1. free-standing HfO$_2$ slab (parent phase: polar orthorhombic Pca21, orientation: (111), cation layers: 5), polar axis along c, 1 O per surface replaced by 2 Cl each, per 45 Å² cell: r2SCAN+rVV10 (remark: not checked against measurements) relative energy of the parent bulk polymorph, referenced to bulk monoclinic P21/c 44.8 meV per cation, difference in vacuum energy level, positively poled face minus negatively poled face -2.05 eV, IP − IP_bare (each from the bulk valence band edge and averaged over both faces) 0.77 eV
2. free-standing ZrO$_2$ slab (parent phase: polar orthorhombic Pca21, orientation: (111), cation layers: 3), polar axis along c, 4 H$_2$O adsorbed on each surface per 46 Å² cell: r2SCAN on r2SCAN+rVV10 geometries (remark: not checked against measurements) relative energy of the parent bulk polymorph, referenced to bulk monoclinic P21/c 50.0 meV per cation
3. isolated slab with 6 metal-atom layers built from bulk P42/nmc Hf$_{0.5}$Zr$_{0.5}$O$_2$ in the (001) orientation, orientation given in the axes of a 3.6 × 3.6 × 5.2 Å cell, Hf planes alternating with Zr planes, 1 HF per surface, in-plane cell area 26 Å²: PBEsol on r2SCAN+rVV10 geometries (remark: not checked against measurements) relative energy of the parent bulk polymorph, referenced to bulk monoclinic P21/c 106.7 meV per cation